{"compound": "gas-phase adduct of TaBr2F3 with HF preceding protonolysis to TaBrF4 and HBr", "system": "calculated as a singlet", "method": "ωB97X-D3(BJ)", "ΔS(298 K, 1 bar) relative to separated reactants [J/(mol K)]": -128.7, "Hirshfeld fragment charge (first reactant) [e]": -0.15}
{"compound": "Σ = 5 (310) symmetric tilt boundary about [001] in fcc copper decorated with substitutional chlorine", "system": "GB area per Cl atom 0.20 nm², pulled perpendicular to the GB at 0 K with Poisson contraction suppressed, GBs spaced 12 Å apart in a 40-site bicrystal of minimum transverse size 3.6 Å", "method": "PBEsol", "remark": "not checked against measurements; a rearranged structure's, as its atoms slid first; usually a few % past an instability", "σ_ideal (peak normal tensile stress) [GPa]": 11.6}
{"compound": "zinc-blende GaP", "space_group": "F-43m", "system": "interstitial P, net spin 0 μB at charge +1 and 1 μB at charge 0, in a metastable form at charge 0", "method": "HSE06", "configuration coordinate displacement ΔQ for the +1/0 transition [amu^½ Å]": 5.09, "largest atom displacement on changing charge state, +1/0 [angstrom]": 0.56}
{"compound": "zinc-blende boron nitride", "system": "Br interstitial defect, in the lowest-energy configuration along its migration path", "method": "r2SCAN", "remark": "not checked against measurements", "minimum principal component of the elastic dipole tensor, charge state +1, Fermi level at the valence band maximum (positive for expansion) [eV]": 44.8, "elastic dipole P_mid (intermediate eigenvalue, positive for outward expansion of the crystal), charge +1, EF = VBM [eV]": 48.7, "elastic dipole tensor, max. principal value (q = +1, EF at VBM, > 0 for expansion) [eV]": 80.9}
{"compound": "hafnium zirconate", "space_group": "Pc", "system": "defect pair of Y on the Hf site and Y on the Zr site, polar orthorhombic phase, Hf and Zr in alternate (001) planes, charge 0, atom: O with 1 Hf at 2.01 Å, 1 Zr at 2.19 Å and 2 Y at 2.19 to 2.29 Å, 2.2 Å from the defect", "method": "r2SCAN", "O Bader charge q (ground state) [e]": -1.34, "change in O Bader charge relative to the perfect crystal [e]": 0.00}
{"compound": "a-In–Ga–Zn–O with cation ratio In:Ga:Zn = 1:4:1", "system": "Ga atom (bonded to 5 O; 2.44 Å from the defect) at an O vacancy holding one H (charge +1; as H on metal; the missing O was bonded to 2 Ga; nearest metals Ga at 1.8 Å, Ga at 2.4 Å, Zn at 2.7 Å, Ga at 2.9 Å and Zn at 3.0 Å)", "method": "r2SCAN", "remark": "such values missed their lab check; a learned potential made the glass", "⁷¹Ga quadrupole coupling constant (C_Q) [MHz]": 29.4, "quadrupolar asymmetry": 0.16}
{"compound": "β-Si3N4(0001) with surface densities of 6.0 nm⁻² for OH and 6.0 nm⁻² for NH", "system": "ordered monolayer of the silanetriol C12H25F3O3Si (O-H* + R-Si(OH)3 → O-Si(OH)2R* + H2O, R = 12,12,12-trifluorododecyl), 4 × 10¹⁴ molecules/cm², 2 per cell", "method": "optB88-vdW on rev-vdW-DF2 geometries", "remark": "this kind of calculation missed its lab check; such changes were mostly too negative; the silanes aren't cross-linked", "coating-induced vacuum level shift without band bending [eV]": 0.66}
{"compound": "TaCl5/Si-terminated TaSi2(10-12) with an Cl precoverage of 7.9 nm⁻²", "system": "periodic surface cell of 1.53 square nanometres", "method": "optB88-vdW//rev-vdW-DF2", "remark": "the same calculation in rev-vdW-DF2 missed its lab check on clean surfaces; the surface itself rearranges; the layer rearranges into a lower form than its reference; may include a further rebuilding of the surface", "ΔE_ads (negative for stable adsorption) [eV]": -0.59}
{"compound": "a free-standing (10-10) film of 12 cation layers cut from α (corundum, R-3c) Al2O3", "system": "indexed on a 4.8 × 4.8 × 13.0 Å cell, with 2 × (3 O replaced by 2 N) on each face per 62 Å² cell", "method": "LDA on r2SCAN+rVV10 geometries", "remark": "not checked against measurements", "E_surf (mean of both faces, relative to the crystal and free NH3 and H2O at 0 K) [J/m²]": 5.76, "energy above bulk α (corundum, R-3c) plus free NH3 and H2O at 0 K [meV per cation]": 922.0, "energy of the substituted film plus released H2O minus that of the bare film plus consumed NH3, per 3 O replaced by 2 N [eV]": 6.073, "abs. face-to-face vacuum-level offset [eV]": 0.00}
{"compound": "gas-phase allyl/hydride exchange Ni(C3H5)Cp + GeH4 → Ni(H)Cp + GeH3CH2CHCH2", "method": "CCSD(T)//ωB97X-D3(BJ)", "remark": "not checked against measurements; a large T1 diagnostic", "molar reaction enthalpy ΔrH at T = 298 K [kJ mol⁻¹]": 173.2}
{"compound": "single Sc atom on freestanding 1H-phase MoTe2 monolayer with two Te vacancies on opposite faces at nearest sites", "system": "at the saddle point for penetration through the sheet", "method": "r2SCAN+rVV10", "structural deformation energy of the sheet [eV]": 2.41}
{"compound": "amorphous In-Zn-O with In:Zn = 5:1", "system": "O atom (of a hydroxyl; neighbours In at 2.18 Å (which has 6 O), In at 2.29 Å (6 O), In at 2.56 Å (6 O); H at 0.975 Å; 0.97 Å from the defect) at interstitial H (charge +1; as a hydroxyl; nearest metals Zn at 2.5 Å, In at 2.6 Å, In at 2.7 Å, In at 2.9 Å and In at 3.1 Å)", "method": "LAK ΔSCF on r2SCAN geometries", "remark": "a learned potential made the glass; without the cell's charged background, about 0.2 eV higher per unit of positive charge", "ΔBE(O 1s) relative to the O mean in the defect-free film [eV]": 1.30}